{"formula": "tetragonal Al2TeSe4", "sg": "I4/m, tetragonal", "case": "+1% biaxial strain in the (001) plane", "xc": "r²SCAN", "out-of-plane strain normal to (001) [%]": -0.288}
{"formula": "tetragonal NaAgGa2Te4", "sg": "I-4, tetragonal", "case": "-1.5% biaxial strain in the (001) plane", "xc": "HSE06", "out-of-plane strain normal to (001) [%]": 2.229}
{"formula": "tetragonal MgPtPd2", "sg": "P4/mmm, tetragonal", "case": "-1% biaxial strain in the (001) plane", "xc": "r²SCAN", "out-of-plane strain normal to (001) [%]": 1.438}
{"formula": "MgZnO2", "sg": "P-4m2", "case": "-4.5% biaxial strain in the (001) plane", "xc": "r²SCAN", "out-of-plane strain normal to (001) [%]": 6.151}
{"formula": "tetragonal InAl2NAs2", "sg": "I-4m2, tetragonal", "case": "+1% biaxial strain in the (001) plane", "xc": "r²SCAN", "out-of-plane strain normal to (001) [%]": -1.297}
{"formula": "tetragonal CdZn2S3", "sg": "I-4m2, tetragonal", "case": "+2.25% biaxial strain in the (001) plane", "xc": "r²SCAN", "out-of-plane strain normal to (001) [%]": -2.912}
{"formula": "Ge", "sg": "P43212", "case": "-1.5% biaxial strain in the (001) plane", "xc": "HSE06", "out-of-plane strain normal to (001) [%]": 0.894}
{"formula": "tetragonal Ta3Pd2", "sg": "I4/mmm, tetragonal", "case": "+2% biaxial strain in the (001) plane", "xc": "r²SCAN", "out-of-plane strain normal to (001) [%]": -2.188}
{"formula": "tetragonal Nb3Au2", "sg": "I4/mmm, tetragonal", "case": "+2.4% biaxial strain in the (001) plane", "xc": "r²SCAN", "out-of-plane strain normal to (001) [%]": -2.096}
{"formula": "chalcopyrite ZnGeSb2", "case": "-3% biaxial strain in the (001) plane", "xc": "r²SCAN", "out-of-plane strain normal to (001) [%]": 2.732}
{"formula": "ZrGeO4", "sg": "I41/a", "case": "-0.75% biaxial strain in the (001) plane", "xc": "HSE06", "out-of-plane strain normal to (001) [%]": 0.665}
{"formula": "tetragonal LaCoP", "sg": "I4_1md, tetragonal", "case": "+1.6% biaxial strain in the (001) plane", "xc": "r²SCAN", "out-of-plane strain normal to (001) [%]": -1.479}
{"formula": "tetragonal V8Au", "sg": "I4/mmm, tetragonal", "case": "-1% biaxial strain in the (001) plane", "xc": "r²SCAN", "out-of-plane strain normal to (001) [%]": 1.095}
{"formula": "tetragonal Ni8Sn", "sg": "I4/mmm, tetragonal", "case": "+3% biaxial strain in the (001) plane", "xc": "r²SCAN", "out-of-plane strain normal to (001) [%]": -3.618}
{"formula": "tetragonal Al2BP2As", "sg": "I-4m2, tetragonal", "case": "-2.4% biaxial strain in the (001) plane", "xc": "r²SCAN", "out-of-plane strain normal to (001) [%]": 1.623}
{"formula": "scheelite-type CaMoO4", "sg": "I41/a", "case": "+2% biaxial strain in the (001) plane", "xc": "r²SCAN", "out-of-plane strain normal to (001) [%]": -1.439}